{"formula": "Mo", "sg": "Im-3m", "case": "free-standing 0.63 nm thick (100) film, 4 atomic layers", "xc": "PBEsol on rescaled r2SCAN geometries", "remark": "functionals differ widely on its moments", "density of states at the Fermi level [states/(eV atom)]": 1.41}
{"formula": "ditantalum nitride (Ta2N)", "sg": "#164", "case": "randomly placed O atoms on N sites, defect-to-lattice-site ratio 12.1:100, corresponding to 36% of the nitrogen positions", "xc": "LDA on PBEsol geometries", "remark": "a cell changed shape, which a film might not allow", "density of states at the Fermi level [states/(eV atom)]": 0.42}
{"formula": "tungsten (W)", "sg": "#229", "case": "free-standing 2.92 nm thick (110) film, 13 monolayers", "xc": "PBEsol + non-self-consistent spin-orbit coupling on rescaled r2SCAN geometries", "density of states at the Fermi level [states/(eV atom)]": 0.517}
{"formula": "niobium metal (Nb)", "sg": "#229", "case": "free-standing 0.45 nm diameter [110] nanowire, 4 atoms/cell", "xc": "PBEsol + non-self-consistent spin-orbit coupling on rescaled r2SCAN geometries", "remark": "run without spin, though it may be magnetic", "density of states at the Fermi level [states/(eV atom)]": 1.83}
{"formula": "iridium (Ir)", "sg": "#225", "case": "randomly placed Al atoms on Ir sites, defect-to-lattice-site ratio 12.0:100", "xc": "LDA on PBEsol geometries", "density of states at the Fermi level [states/(eV atom)]": 0.84}
{"formula": "Al", "sg": "Fm-3m", "case": "free-standing 1.27 nm diameter [111] nanowire, 55 atoms per repeat", "xc": "RPBE on rescaled r2SCAN geometries", "density of states at the Fermi level [states/(eV atom)]": 0.391}
{"formula": "RuSi", "sg": "Pm-3m", "case": "free-standing 0.42 nm thick (111) film, 5 atomic layers, both faces Si-terminated", "xc": "RPBE on rescaled r2SCAN geometries", "density of states at the Fermi level [states/(eV atom)]": 0.494}
{"formula": "zirconium disilicide (ZrSi2)", "sg": "#63", "case": "randomly placed Zr vacancies, defect-to-lattice-site ratio 5.9:100, corresponding to 18% of the zirconium positions", "xc": "r2SCAN on PBEsol geometries", "density of states at the Fermi level [states/(eV atom)]": 0.27}
{"formula": "nickel monoaluminide (NiAl)", "sg": "#221", "case": "free-standing 1.27 nm diameter [111] nanowire, 54 atoms per unit cell, composition Al27Ni27", "xc": "DFT-r2SCAN", "density of states at the Fermi level [states/(eV atom)]": 0.501}
{"formula": "titanium disilicide (TiSi2)", "sg": "#63", "case": "randomly placed Si vacancies, defect-to-lattice-site ratio 12.1:100, corresponding to 18% of the silicon positions", "xc": "LDA on PBEsol geometries", "density of states at the Fermi level [states/(eV atom)]": 0.58}
{"formula": "molybdenum disilicide (MoSi2)", "sg": "#139", "case": "free-standing 0.45 nm thick (110) film, 2 monolayers", "xc": "PBEsol + non-self-consistent spin-orbit coupling on rescaled r2SCAN geometries", "density of states at the Fermi level [states/(eV atom)]": 0.655}
{"formula": "tantalum metal (Ta)", "sg": "#229", "case": "free-standing 0.67 nm thick (111) film, 7 monolayers", "xc": "PBEsol + non-self-consistent spin-orbit coupling on rescaled r2SCAN geometries", "remark": "functionals differ widely on its moments", "density of states at the Fermi level [states/(eV atom)]": 1.14}
{"formula": "cobalt monosilicide (CoSi)", "sg": "#198", "case": "randomly placed Co vacancies, defect-to-lattice-site ratio 3.1:100, corresponding to 6% of the cobalt positions", "xc": "DFT-PBEsol", "density of states at the Fermi level [states/(eV atom)]": 0.19}
{"formula": "titanium monocarbide (TiC)", "sg": "#225", "case": "randomly placed Cl atoms on C sites, defect-to-lattice-site ratio 2.9:100, corresponding to 6% of the carbon positions", "xc": "DFT-PBEsol", "density of states at the Fermi level [states/(eV atom)]": 0.20}
{"formula": "CoSi2", "sg": "Fm-3m", "case": "free-standing 1.01 nm diameter [110] nanowire, 24 atoms per repeat, as Co8Si16", "xc": "RPBE on rescaled r2SCAN geometries", "remark": "run without spin, though it may be magnetic", "density of states at the Fermi level [states/(eV atom)]": 0.652}
{"formula": "tungsten carbide (WC)", "sg": "#187", "case": "free-standing 0.51 nm thick (10-10) film, 4 atomic planes, top and bottom surfaces differ, upper one terminated by C", "xc": "PBEsol + non-self-consistent spin-orbit coupling on rescaled r2SCAN geometries", "remark": "functionals differ widely on its moments; run without spin, though it may be magnetic", "density of states at the Fermi level [states/(eV atom)]": 0.887}
{"formula": "niobium trialuminide (Al3Nb)", "sg": "#139", "case": "randomly placed Nb vacancies, tetragonal D022, Nb-site defect fraction 12%, equivalent to 3.1 in every 100 lattice sites", "xc": "r2SCAN on PBEsol geometries", "density of states at the Fermi level [states/(eV atom)]": 0.17}
{"formula": "RuAl", "sg": "Pm-3m", "case": "randomly placed Al vacancies, 11.8 per 100 lattice sites, or 24% of the Al sites", "xc": "LDA on PBEsol geometries", "remark": "run without spin, though such a defect may be magnetic", "density of states at the Fermi level [states/(eV atom)]": 0.87}
{"formula": "amorphous-phase Ti20Si80", "case": "melted and then quenched", "xc": "LDA on PBEsol geometries", "remark": "a learned potential made the glass", "density of states at the Fermi level [states/(eV atom)]": 0.44}
{"formula": "PtAl", "sg": "P213", "case": "free-standing 0.84 nm thick (111) film, 12 atomic layers, unlike faces with the top one Pt-terminated and cut 0.87 Å above the next Al layer", "xc": "PBEsol on rescaled r2SCAN geometries", "density of states at the Fermi level [states/(eV atom)]": 0.403}
{"formula": "copper (Cu)", "sg": "#225", "case": "free-standing 0.45 nm diameter [100] nanowire, 5 atoms/cell", "xc": "RPBE on rescaled r2SCAN geometries", "density of states at the Fermi level [states/(eV atom)]": 0.316}
{"formula": "copper dialuminide (CuAl2)", "sg": "#140", "case": "free-standing 1.41 nm thick (110) film, 13-layer slab, Al-terminated on both sides, outermost Al–Al interlayer spacing 1.35 Å before relaxation", "xc": "DFT-r2SCAN", "density of states at the Fermi level [states/(eV atom)]": 0.355}
{"formula": "gold (Au)", "sg": "#225", "case": "free-standing 0.47 nm diameter [100] nanowire, 4 atoms/cell", "xc": "PBEsol on rescaled r2SCAN geometries", "density of states at the Fermi level [states/(eV atom)]": 0.657}
{"formula": "zirconium mononitride (ZrN)", "sg": "#225", "case": "free-standing 0.61 nm diameter [110] nanowire, 8 atoms per unit cell, composition Zr4N4", "xc": "DFT-r2SCAN", "remark": "magnetic here, unlike the bulk, perhaps spuriously", "density of states at the Fermi level [states/(eV atom)]": 0.239}
{"formula": "nickel monosilicide (NiSi)", "sg": "#62", "case": "randomly placed interstitial H atoms, defect-to-lattice-site ratio 6.2:100", "xc": "LDA on PBEsol geometries", "density of states at the Fermi level [states/(eV atom)]": 0.30}
{"formula": "amorphous W65C35", "case": "melt-quenched", "xc": "r2SCAN on PBEsol geometries", "remark": "some light atoms bonded to each other; a learned potential made the glass", "density of states at the Fermi level [states/(eV atom)]": 0.44}
{"formula": "ruthenium metal (Ru)", "sg": "#194", "case": "free-standing 1.22 nm thick (11-20) film, 9 monolayers", "xc": "PBEsol + non-self-consistent spin-orbit coupling on rescaled r2SCAN geometries", "remark": "functionals differ widely on its moments", "density of states at the Fermi level [states/(eV atom)]": 1.14}
{"formula": "tantalum mononitride (TaN)", "sg": "#187", "case": "free-standing 0.51 nm thick (10-10) film, 4 atomic planes, top and bottom surfaces differ, upper one terminated by Ta", "xc": "PBEsol + non-self-consistent spin-orbit coupling on rescaled r2SCAN geometries", "remark": "a lower magnetic state may have been missed", "density of states at the Fermi level [states/(eV atom)]": 0.442}
{"formula": "amorphous-phase Ir80P20", "case": "melted and then quenched", "xc": "DFT-PBEsol", "remark": "a learned potential made the glass", "density of states at the Fermi level [states/(eV atom)]": 0.82}
{"formula": "rhodium aluminide (RhAl)", "sg": "#221", "case": "free-standing 0.57 nm diameter [110] nanowire, 8 atoms per unit cell, composition Al4Rh4", "xc": "PBEsol on rescaled r2SCAN geometries", "density of states at the Fermi level [states/(eV atom)]": 0.459}
{"formula": "Al4Ca", "sg": "I4/mmm", "case": "antisite disorder, long-range order parameter 0.75, where 1 is ordered and 0 random", "xc": "r2SCAN on PBEsol geometries", "remark": "the lattice partly rebuilt itself on relaxing; a cell changed shape, which a film might not allow", "density of states at the Fermi level [states/(eV atom)]": 0.34, "ΔE per atom with respect to the ideal crystal [eV/atom]": 0.098}
{"formula": "WSi2", "sg": "I4/mmm", "case": "randomly placed C atoms on Si sites, 12.2 per 100 lattice sites, or 18% of the Si sites", "xc": "r2SCAN on PBEsol geometries", "remark": "the lattice partly rebuilt itself on relaxing; a cell changed shape, which a film might not allow; some light atoms bonded to each other", "density of states at the Fermi level [states/(eV atom)]": 0.27}